Simulation summary

When Cr3RuN in Pm-3m, No. 221 is calculated with r²SCAN, the formation energy from the elements is -0.15 eV atom⁻¹.
When Ca2Au2Al3 in C2/m, No. 12 is calculated with r²SCAN, the formation energy from the elements is -0.61 eV atom⁻¹.
When Sr2CaPd4Sn3 in P-4m2, No. 115 is calculated with r²SCAN, the formation energy from the elements is -0.77 eV atom⁻¹.
We ran r2SCAN+rVV10 on AgClO4·H2O in Pbca, No. 61 and found that its formation energy from the elements is -0.42 eV atom⁻¹.
We ran r2SCAN+rVV10 on Y4BiSe3 in Cmmm and found that its formation energy from the elements is -1.79 eV atom⁻¹.
When Ca2CuAu3Zn4 in P-4m2 is calculated with r²SCAN, the formation energy from the elements is -0.45 eV atom⁻¹.
We ran r2SCAN+rVV10 on RbNiPaSe3 in Cmcm, No. 63 and found that its formation energy from the elements is -1.37 eV atom⁻¹.
We ran r²SCAN on Zr4Ru3Rh in Pmmm and found that its formation energy from the elements is -0.73 eV atom⁻¹.
We ran r²SCAN on Rb2KHgF5 in Immm, No. 71 and found that its formation energy from the elements is -2.44 eV atom⁻¹.
We ran r2SCAN+U on MnFeO3 in Ibca, No. 73 and found that its formation energy from the elements is -1.84 eV atom⁻¹.
When FeNiP in P4/nmm, No. 129 is calculated with r²SCAN, the formation energy from the elements is -0.34 eV atom⁻¹.
We ran r²SCAN on Ag3ZnAl2 in Pmmn and found that its formation energy from the elements is -0.04 eV atom⁻¹.
We ran r2SCAN+U+rVV10 on CuFeBr3Cl in P1, No. 1 and found that its formation energy from the elements is -0.64 eV atom⁻¹.
We ran r2SCAN+rVV10 on RbMgAlSb2 in C2/m, No. 12 and found that its formation energy from the elements is -0.50 eV atom⁻¹.
When Rh2AgB in R-3m, No. 166 is calculated with r²SCAN, the formation energy from the elements is -0.15 eV atom⁻¹.
When Zr2VAl in P4/mmm, No. 123 is calculated with r²SCAN, the formation energy from the elements is -0.25 eV atom⁻¹.
When K2SbCl3F2 in P212121, No. 19 is calculated with r²SCAN, the formation energy from the elements is -2.16 eV atom⁻¹.
When SrIn2Ga in Amm2, No. 38 is calculated with r²SCAN, the formation energy from the elements is -0.41 eV atom⁻¹.
We ran r²SCAN on YFe4In in F-43m, No. 216 and found that its formation energy from the elements is -0.03 eV atom⁻¹.
We ran r²SCAN on ScMg2Zr in P4/mmm, No. 123 and found that its formation energy from the elements is 0.03 eV atom⁻¹.
We ran r²SCAN on Yb2CrH6 in Fm-3m, No. 225 and found that its formation energy from the elements is -0.51 eV atom⁻¹.
We ran r²SCAN on Li2NpPuN4 in I-4m2, No. 119 and found that its formation energy from the elements is -1.24 eV atom⁻¹.
We ran r2SCAN+rVV10 on TlNiNpSe3 in P21/m and found that its formation energy from the elements is -0.98 eV atom⁻¹.
We ran r²SCAN on Na2TlPuF6 in R3, No. 146 and found that its formation energy from the elements is -3.16 eV atom⁻¹.
We ran r²SCAN on Zr6C4As in Cmcm, No. 63 and found that its formation energy from the elements is -1.06 eV atom⁻¹.
When Sr4GeAs4 in P42/nmc, No. 137 is calculated with r2SCAN+rVV10, the formation energy from the elements is -1.17 eV atom⁻¹.
When Hf3Zr2Pt3 in P63/mcm, No. 193 is calculated with r²SCAN, the formation energy from the elements is -0.91 eV atom⁻¹.
We ran r2SCAN+U+rVV10 on TlAg2CrCl8 in P2/m, No. 10 and found that its formation energy from the elements is -0.94 eV atom⁻¹.
When La5Co2Ag2 in Cmce, No. 64 is calculated with r²SCAN, the formation energy from the elements is -0.04 eV atom⁻¹.
We ran r²SCAN on TaV4Ru5 in P4/mmm, No. 123 and found that its formation energy from the elements is -0.32 eV atom⁻¹.
When C26H39Cl2DyN2O4 in C2, No. 5 is calculated with r2SCAN+rVV10, the formation energy from the elements is -0.30 eV atom⁻¹.
We ran r²SCAN on Heusler Ni2ZrAl and found that its formation energy from the elements is -0.61 eV atom⁻¹.